Computed values

According to GFN1-xTB (tight binding), B3NP2 [Imm2] has a hole mass (harmonic mean over directions) of 0.318 m_e, a shear modulus (Hill average) of 169.3 GPa, a Young's modulus (Hill average) of 399.4 GPa, a Poisson's ratio (Hill average) of 0.180 and a Vickers hardness (empirical estimate) of 25.56 GPa.

At the TASK level, B₂NP [P4̄m2, #115] shows a hole mass (harmonic mean over directions) of 0.251 m_e.

At the PBEsol level, MgCd₂Zn₂Te₅ [R3m, #160] shows a hole mass (harmonic mean over directions) of 0.223 m_e.

At the r2SCAN+D3(BJ) level, Ga₄GeSb₂Te [I4̄2m, #121] shows a hole mass (harmonic mean over directions) of 0.085 m_e.

At the PBEsol level, MgZnSiO₄ [Imma, #74] (remark: doubtful) shows a hole mass (harmonic mean over directions) of 0.862 m_e.

According to PBEsol, BaSrHf₂O₆ [R3, #146] (remark: doubtful) has a hole mass (harmonic mean over directions) of 2.337 m_e.

According to PBEsol, Al3AsSb2 [Imm2] has a hole mass (harmonic mean over directions) of 0.192 m_e, a shear modulus (Hill average) of 31.61 GPa, a Young's modulus (Hill average) of 80.44 GPa, a Poisson's ratio (Hill average) of 0.273 and a Vickers hardness (empirical estimate) of 4.772 GPa.

At the SCAN+rVV10 level, CdInGaSe₂Te₂ [C2, #5] shows a hole mass (harmonic mean over directions) of 0.249 m_e and an energy of mixing from CdGa2Se2Te2 and CdIn2Se2Te2 in the C2 structure of 0.688 meV/atom.

At the LDA level, BaSbO₃ [R3̄, #148] (remark: doubtful) shows a hole mass (harmonic mean over directions) of 0.628 m_e.

According to PBEsol, Ag2Al2S3Te [C2] has a hole mass (harmonic mean over directions) of 0.427 m_e, a shear modulus (Hill average) of 18.84 GPa, a Young's modulus (Hill average) of 51.51 GPa, a Poisson's ratio (Hill average) of 0.367, a longitudinal speed of sound in a polycrystal of 4.456 km/s and a transverse speed of sound in a polycrystal of 2.043 km/s.

According to r2SCAN, InAl2GaAs2Sb2 [Pm] has a hole mass (harmonic mean over directions) of 0.165 m_e, a highest zone-centre vibration of the computed cell of 353.9 cm⁻¹ and an energy of mixing from InGa3As2Sb2 and InAl3As2Sb2 in the Pm structure of 2.862 meV/atom.

At the LDA level, ScMoN₃ [Pmc2₁, #26] shows a hole mass (harmonic mean over directions) of 1.124 m_e.

According to MS1, ScAlPAs [R3m, #160] has a hole mass (harmonic mean over directions) of 0.417 m_e.

At the PBEsol level, RbSnH [Ama2] (remark: doubtful) shows a hole mass (harmonic mean over directions) of 0.648 m_e.

According to r2SCAN, Ba2GaTaO6 [Fm-3m] (remark: doubtful) has a hole mass (harmonic mean over directions) of 1.311 m_e.

According to rMS-RPBEl, Pb₂Cd₃STe₄ [R3m, #160] has a hole mass (harmonic mean over directions) of 1.963 m_e.